transition-state theory on rev-vdW-DF2//r2SCAN+rVV10 (no better than guessing on published processes) run on bare Cu(111) versus methylated amorphous SiO2 (a model of SiOCH), with 2.8 Si-CH3 and 1.4 OH per nm², initial uptake of bis(ethylcyclopentadienyl)ruthenium after the inhibitor 3-hexyne (100 Pa; a layer with a one-molecule gap in each cell wherever it stays), precursor pressure at the surface 10 Pa (remark: this method missed its lab check on sticking probabilities; first steps on ideal surfaces, not a film's selectivity; one patch of a glass that a learned potential made; the limits are for a further step that takes 1 s or no time; the slab may have a lower form; this approach missed its lab check on selectivity; uptake on Cu(111) is rough; uptake on SiOCH may be too high) finished: lower limit of log10 of the uptake rate on Cu(111) over that on SiOCH (150 °C) = 12.1, lower limit of log10 of the uptake rate on Cu(111) over that on SiOCH (350 °C) = 8.9, upper limit of log10 of the uptake rate on Cu(111) over that on SiOCH (150 °C) = 17.2, upper limit of log10 of the uptake rate on Cu(111) over that on SiOCH (350 °C) = 10.4
DFT (r2SCAN) run on amorphous InGaZnO4 of low density (5.24 g/cm³), Ga atom (neighbours O at 1.83, 1.84 and 1.86 Å; nearest metal Ga at 3.06 Å; 1.82 Å from the defect) with the most spin in its sphere at an O vacancy (charge +1; the missing O was bonded to 2 In and 1 Ga; nearest metals Ga at 1.8 Å, In at 2.3 Å, In at 2.4 Å, Ga at 3.2 Å and In at 3.4 Å) (remark: a learned potential made the glass; this form is never the stable one in HSE06) finished: net s spin on the atom (in its PAW sphere) = 0.109 electrons, net p spin on the atom (in its PAW sphere) = 0.103 electrons, net d spin on the atom (in its PAW sphere) = 0.008 electrons
r2SCAN+rVV10 run on Ge(100)(2×1) with two H atoms per dimer (one on each Ge), etch step (*Ge)2(*GeH)GeH + NH3(g) → (*Ge)(*GeH)GeH(NH2) + *GeH (NH3 breaking the Ge-Ge back bond), simulation cell of 1.28 nm² (remark: this method missed its lab check on barriers) finished: activation barrier (from the adsorbed state) = 1.71 eV, transition-state energy (relative to the separated reactants) = 1.44 eV, reverse barrier = 0.49 eV, overall barrier (largest rise from any state to a later one) = 1.71 eV
LAK run on an O vacancy in a stack of amorphous HfO2 between TiN(001) electrodes, 4.3 Å from the electrode's outer plane at interface 2, in the amorphous HfO2, at a site bonded to 3 Hf, 8.6×10¹³ per cm² (remark: one site in one model) finished: number of Bader electrons that the electrode gains from the defect = 0.01
ωB97M-V//ωB97X-D3(BJ) run on gas-phase dissociation NbCl5(AsH3)⁺ (in loosely held pieces) → NbCl4(AsH3)⁺ + Cl (remark: not checked against measurements; DFT may falsely share the charge between the ion's pieces) finished: dissociation energy at 0 K = 1.21 eV
rev-vdW-DF2 run on the reaction Mo((CH3)3CNH)((CH3)3CN)(NH2)* → Mo((CH3)3CN)2(NH2)* + H* on Mo/N-terminated β-Mo2N(001) (remark: this method missed its lab check; the program warned about an electronic state; the barrier may be too low, as DFT didn't follow the whole path) finished: activation barrier from the adsorbed reactant = 0.79 eV
DFT (PBEsol) run on polar orthorhombic (Pca21) HfO2 with Ce on 6.25% of the cation sites, (111) film at -2% biaxial strain, one quasi-random Hf30Ce2O64 cell, uniform polarization reversal with oxygen crossing the cation planes, through Pbcm (remark: the same calculation in r2SCAN+rVV10 missed its lab check; real films switch at far lower fields) finished: intrinsic coercive field from the path's steepest slope (forward) = 19.5 MV/cm, intrinsic coercive field from the path's steepest slope (backward) = 18.4 MV/cm
LAK on r2SCAN geometries run on amorphous indium gallium zinc oxide with an atomic ratio of In:Ga:Zn = 5:1:3, O atom (bonded to 3 In at 2.10 to 2.19 Å), quenched sample no. 2, free of defects (remark: such values missed their lab check; a learned potential made the glass) finished: quadrupole coupling C_Q of ¹⁷O = 2.79 MHz